First-principles data

* GaZnTa4C2 (space group #187): PET-OMAD-S (machine-learned potential) c44 117.1 GPa, Poisson's ratio (Voigt–Reuss–Hill average) 0.268, vL (polycrystal) 4.894 km s⁻¹, shear sound speed (polycrystalline) 2.755 km s⁻¹, Debye temperature (elastic) 378.9 K
* Cu2CoMgB (space group #123): PBEsol+DMFT max. long-lived d moment (PM state) 0.515 μB, largest instantaneous d-shell magnetic moment 1.407 μB, quasiparticle mass enhancement 1/Z 1.738
* Pt3Pd2Co3 (space group #156): PBEsol calculated energy band gap 0.00 eV
* VTiHfS6 (space group #149): rev-vdW-DF2 E_form -1.36 eV atom⁻¹